DFT results

When tetragonal YOS (I4/mmm) is calculated with r2SCAN+rVV10, the formation enthalpy is -2.90 eV/atom. When rhombohedral PtSbSe (R3) is calculated with DFT-r2SCAN, the formation enthalpy is -0.46 eV/atom. When NaSrP (P63/mmc) is calculated with r2SCAN+rVV10, the formation enthalpy is -0.91 eV/atom. When tetragonal Y₂MgGa₂ (P4/mbm) is calculated with DFT-r2SCAN, the formation enthalpy is -0.64 eV/atom. We ran optB86b-vdW on CsHgSb (P4/nmm) and found that its formation enthalpy is -0.35 eV/atom. We ran r2SCAN+rVV10 on monoclinic PbSnCl₄ (P2/m) and found that its formation enthalpy is -1.24 eV/atom. In experiments on SbF3 (Ama2), the formation enthalpy is -909 kJ/mol, or -2.36 eV/atom (298 K). When SbF3 (Ama2) is calculated with HSE06+D3, the formation enthalpy is -2.36 eV/atom. We ran DFT-r2SCAN on CaScPd2 (P4/mmm) and found that its formation enthalpy is -0.81 eV/atom.